First-principles data

AuSrAs (I4₁md) by PET-OMAD-S (machine-learned potential) => formation energy per atom -0.9 eV atom⁻¹
AlFeO₄(110) surface (I4₁md), thickness t = 8.7 Å by HSEsol (remark: not the ground state) => theoretical bandgap 1.4 eV
La2NiAgZn (P21/m), (010) surface, 9.0 Å film by DFT-PBEsol => electronic density of states near the Fermi level (within about 0.2 eV) 0.794 states/eV per atom
BiLa₆Se₅ (C2/m) by HSE12s => electronic density of states near the Fermi level (within about 0.4 eV) 0.440 states/eV per atom
MnB (Cmcm), C substituting for B, 8.33% C by DFT (LDA) => electronic density of states near the Fermi level (within about 0.4 eV) 0.741 states/eV per atom, electron spin polarization in an energy window around EF 23.84 %, total spin moment ms of the cell 18.35 μB, maximum spin magnetic moment on a single atom 1.559 μB
Sr2ScZrO6 (C2/m), F substituting for O (3-fold site), 1 in 18 by DFT-HSE06 => substitutional energy -4.5 eV
Mo₃WS₆Te₂ (P3m1), substitutional Fe impurity at the Mo site (Fe_{Mo}) (site 1 of 3), 1/9 substitution by HISS (remark: doubtful: the moment doesn't fit the electron count, so bands are partly filled on this k-mesh) => theoretical energy gap between occupied and unoccupied states 0.000 eV, total spin moment ms of the cell 3 μB, maximum spin magnetic moment on a single atom 3.041 μB
Rh₆WV (P6̄m2), neutral C in an interstitial position (Cᵢ), 24-atom simulation cell by r2SCAN+SOC => electronic density of states near the Fermi level (within about 0.4 eV) 0.726 states/eV per atom
Ag₄Nb₃HfGe₈ (I4mm) by DFT-r2SCAN => ρ_calc 8.956 g/cm³, average nearest-neighbor distance ⟨dNN⟩ 2.708 Å, cell parameter a 5.329 Å, c 19.19 Å, mean Hf–neighbor distance (12 nearest neighbors) 2.961 Å, mean Nb–neighbor distance (12 nearest neighbors) 2.960 Å
BaRuV2O8 (P-3m1), Sn substituting for V, 1 in 6 by DFT-r2SCAN => average distance from the impurity site to the 4 nearest atoms 1.952 Å, volume change per atom -4.624 %
NiSeO₃ (Pnma) by r2SCAN+rVV10 (remark: not the ground state) => maximum spin magnetic moment on a single atom 1.701 μB [observed: ordered moment 2.11 μB (perovskite, for Ni, 2.3 K, neutron powder diffraction)]
Hg2ZnSTe2 (I-4m2), (100) surface, 10.9 Å film by PET-OMAD-S+D3(BJ) (machine-learned potential) => surface energy per unit area 0.5 J/m2